Computed values

tetragonal Mn<sub>2</sub>IrPd<sub>4</sub>Zn<sub>5</sub> (#123) by r2SCAN meta-GGA -> largest atomic magnetic moment 3.85 μB, saturation magnetisation μ_0M_s 0.00 T, absolute spin polarisation at the Fermi level 0.00 %, magnetic energy difference ΔE = E<sub>other</sub> − E<sub>FM</sub> (lowest-energy other order) -252 meV per magnetic atom
orthorhombic Fe<sub>3</sub>Zn<sub>3</sub>As<sub>4</sub> (#26) by r2SCAN+rVV10 -> largest atomic magnetic moment 2.92 μB, saturation magnetisation μ_0M_s 0.00 T, absolute spin polarisation at the Fermi level 0.00 %
monoclinic Co<sub>2</sub>Zr<sub>2</sub>TaN<sub>5</sub> (#8) by r2SCAN+rVV10 -> largest atomic magnetic moment 1.88 μB, saturation magnetisation μ_0M_s 0.00 T, magnetic energy difference ΔE = E<sub>other</sub> − E<sub>FM</sub> (lowest-energy other order) -38 meV per magnetic atom
orthorhombic Ca<sub>2</sub>WAl (#51) by r2SCAN meta-GGA (remark: the magnetic order is undecided) -> largest atomic magnetic moment 0.03 μB, saturation magnetisation μ_0M_s 0.01 T, absolute spin polarisation at the Fermi level 4 %
tetragonal Sr<sub>2</sub>TaWO<sub>6</sub> (#87) by r2SCAN meta-GGA -> largest atomic magnetic moment 1.08 μB, saturation magnetisation μ_0M_s 0.00 T, magnetic energy difference ΔE = E<sub>other</sub> − E<sub>FM</sub> (lowest-energy other order) -210 meV per magnetic atom
tetragonal Cu<sub>2</sub>Au<sub>2</sub>O<sub>5</sub> (#88) by r2SCAN+U -> largest atomic magnetic moment 0.64 μB, saturation magnetisation μ_0M_s 0.22 T, magnetic energy difference ΔE = E<sub>other</sub> − E<sub>FM</sub> (lowest-energy other order) 2.5 meV per magnetic atom
triclinic VMoCoAgZnSi (#1) by r2SCAN meta-GGA (remark: the magnetic order is undecided) -> largest atomic magnetic moment 1.23 μB, saturation magnetisation μ_0M_s 0.00 T, absolute spin polarisation at the Fermi level 0.00 %, magnetic energy difference ΔE = E<sub>other</sub> − E<sub>FM</sub> (lowest-energy other order) -2 meV per magnetic atom
InVO3 (R3c) by r2SCAN+U -> largest atomic magnetic moment 1.54 μB, saturation magnetisation μ_0M_s 0.41 T, magnetic energy difference ΔE = E<sub>other</sub> − E<sub>FM</sub> (lowest-energy other order) 3 meV per magnetic atom